Simulation summary

C7H4Cl2Se (P2_1/m); HSE06+D3(BJ); energy of formation 0.12 eV/atom
MoCo2Cu (I4/mmm); TM; energy of formation 0.09 eV/atom
Lu2AsTe (P6_3/mmc); MS0; energy of formation -1.43 eV/atom
HgInSb (C2/m); hybrid DFT (HSE06) (remark: doubtful: it includes the strain energy of another functional's geometry); energy of formation 0.01 eV/atom
Nb2TaIrO8 (Imm2); DFT (r2SCAN); energy of formation -2.43 eV/atom
Hg2SnSiAs4 (I-42m); DFT-PBEsol; energy of formation 0.03 eV/atom
Hf3Cr2In3 (Immm), spins ferromagnetic; DFT (r2SCAN) (remark: doubtful: it includes the strain energy of another functional's geometry); energy of formation 0.00 eV/atom
B2PN (Amm2); rev-vdW-DF2; energy of formation -0.29 eV/atom
C8H6O2 (P21/c); HSE06+D3(BJ); energy of formation -0.13 eV/atom
CuCPS (R3m); RPA@r²SCAN; energy of formation 0.46 eV/atom
VSn2S3Te2Se (Cm); r²SCAN+rVV10 (remark: doubtful: it includes the strain energy of another functional's geometry); energy of formation -0.47 eV/atom
Ba4O3 (R-3m); DFT (r2SCAN); energy of formation -2.36 eV/atom
NiGe4 (P3121); DFT-PBEsol; energy of formation -0.06 eV/atom
Li3RhO4 (I4/mmm); vdW-DF2 (remark: doubtful: it includes the strain energy of another functional's geometry); energy of formation -1.47 eV/atom
Au2AlGaO4 (R-3m); r²SCAN+D3(BJ)-ATM; energy of formation -1.72 eV/atom
Sn5S3Se2 (Immm); PET-MAD-S 1.6 (machine-learned potential); energy of formation -0.42 eV/atom